| Formula | Symmetry | System | Theory | Remark | Result |
|---|---|---|---|---|---|
| amorphous In-Zn oxide (In:Zn = 1:3) | - | Zn atom (bonded to 4 O; 3.16 Å from the defect) at an O vacancy with one H 3.0 Å away (charge -1; as H on metal; the missing O was bonded to 1 In and 3 Zn; the metals nearest to the vacant site are Zn at 1.4 Å, Zn at 1.5 Å, In at 2.1 Å, Zn at 2.5 Å and Zn at 3.2 Å) | LAK on r2SCAN geometries | such values missed their lab check; a learned potential made the glass; it may ionize in a larger cell; metals trap two of the electrons, and in HSE06 such forms are almost never as stable as charge +1 | nuclear quadrupole coupling constant C_Q of ⁶⁷Zn 24.1 MHz |
| CoSi<sub>2</sub> | Fm-3m, #225 | random distribution of Sb on the Si sublattice, mean over directions with stationary atoms, defect-to-lattice-site ratio 2.9:100, or 4% of the silicon positions | PBEsol + Kubo-Greenwood | the extrapolation to zero broadening is over 20% unsure | residual resistivity ρ<sub>0</sub> 3.5 micro-ohm cm; residual resistivity per unit defect concentration 1.2 μΩ cm per % of sites |
| initially bare GaAs(110), after adsorbing 17.7 Cl per nm² | - | 1.35 nm² cell | r2SCAN+rVV10 | a rebuilt layer, which a real surface needn't reach | initial mean Bader charge on lifted surface As with 4 bonds to added Cl -0.63 e; mean Bader charge of lifted surface As bonded to 4 Cl from the added atoms, after modification 1.38 e |
| the reaction Rh(CH2CHCHCH2)* → Rh* + CH2CHCHCH2* on Rh(100) | - | - | optB88-vdW//rev-vdW-DF2 | the same calculation in rev-vdW-DF2 missed its lab check | reaction barrier measured from the adsorbed reactant 0.29 eV |
| aluminum (111) (clean starting surface, added fluorine coverage 21.8 nm⁻²) | - | recoil ejection of F from the surface, fluorine at the very top of the slab, attached through 2 F–Al bonds, recoiling perpendicularly outward, 0 K, 0.83 nm² cell | r2SCAN molecular dynamics | this method missed its lab check on differences between elements' cohesive energies; the fragment may still share charge with the slab where its flight was stopped | minimum recoil energy for ejection 9.60 eV; recoil threshold in units of the frozen-atom removal energy 1.21 |
| dissociation of adsorbed CH<sub>3</sub>CH<sub>2</sub>I into adsorbed CH<sub>3</sub>CHI and H on PF<sub>3</sub>-precovered Ir(111) (2.9 PF<sub>3</sub> per nm²) | - | 1.03 nm² surface supercell | rev-vdW-DF2 | this method missed its lab check on clean surfaces' barriers; an adsorbed state may be short-lived; further bonds break past the saddle | reverse E<sub>a</sub> relative to isolated adsorbed products 0.81 eV |
| low-density amorphous InGaZnO<sub>4</sub> (5.24 g/cm³) | - | O atom (bonded to 1 In, 1 Ga and 1 Zn; 3.22 Å from the defect) at an O vacancy with one H 2.6 Å away (charge -1; as H on metal; the missing O was bonded to 2 In and 2 Zn; the metals nearest to the vacant site are In at 1.6 Å, In at 2.0 Å, Zn at 2.2 Å, Zn at 2.3 Å and Ga at 3.4 Å) | HSE06 on r2SCAN geometries | such values missed their lab check; a learned potential made the glass; metals trap two of the electrons, and in HSE06 such forms are almost never as stable as charge +1 | NQCC C_Q for ¹⁷O 5.09 MHz |
| bare Mo(110) | - | surface Mo atom (bonded to H and 10 Mo; level with the adsorbate-free surface's top heavy atom) beside intact adsorbed Ta(NtBu)(NEt2)3, coverage 0.65 per nm² | r2SCAN ΔSCF on r2SCAN+rVV10 geometries | its lab check passed, but had no case like this | Mo 3d5/2 binding energy (referenced to the Fermi level, calibrated to one measured line) 227.62 eV; molybdenum 3d5/2 core-electron binding energy shift (ΔCEBE) from the same level in the substrate -0.27 eV; Mo 3d5/2 CLS in the initial-state approximation, relative to the substrate peak -0.15 eV; final-state relaxation term in BE(Mo 3d5/2) − BE(substrate Mo 3d5/2) -0.12 eV |